r2SCAN+rVV10 run on KBa₇Bi₂SbTe₃ (space group P1, No. 1) finished: rigidity modulus = 18 GPa, Young's modulus of elasticity = 44 GPa
HSE06 run on CuZn₄AlS₆ (space group C2, No. 5) finished: calculated electronic band gap = 2.70 eV
r2SCAN+D4 run on TeSO₆ (space group P1̄, No. 2) finished: V/N = 12.7 Å³/atom
r2SCAN run on LiMg₂Hf₄B₁₂H (space group R3m, No. 160) finished: E_f = -0.71 eV per atom
r2SCAN+rVV10 run on KNdCl₄ (space group P4/mmm, No. 123) finished: rigidity modulus = 16 GPa, Young's modulus of elasticity = 42 GPa
the study of a defect in HSE06 (with r2SCAN's lattice and size correction) run on Er₃Cu₃Sb₄ (space group I4̄3d, No. 220), Sb vacancy (remark: 4f levels left out) finished: defect acceptor charge transition level (CTL) relative to EV from the HSE06 hybrid functional = 0.49 eV, HSE06 energy separation between the deepest anion vacancy level and the nearer band edge = 0.18 eV, donor ionisation energy EC − ED calculated with HSE06 = 0.61 eV
PBEsol run on ScAl (space group Pm3̄m, No. 221), neutral Sc vacancy finished: ΔM_tot per vacancy = -0.89 μ_B
r2SCAN run on Na2MgSnSi4O12 (space group P2/c), (11-1) surface finished: specific surface energy = 1.15 J/m^2
LAK run on Ag2ZnCl4 (space group Fd-3m) finished: total magnetic moment per atom = 0.00 μ_B/atom
r2SCAN run on EuGe2-type SrGe₂ finished: total magnetic moment per atom = 0.00 μ_B/atom
r2SCANh run on UTe₁₅O₄₈ (space group R3̄, No. 148) finished: V/N = 11.6 Å³/atom
r2SCAN run on FeSb₂ (space group Pnnm, No. 58) finished: largest atom-resolved magnetic moment = 2.16 μ_B, magnetization = 0.08 T, absolute spin polarisation at the Fermi level = 21 %, ferromagnetic stabilization energy relative to the lowest competing magnetic order = -17 meV per magnetic atom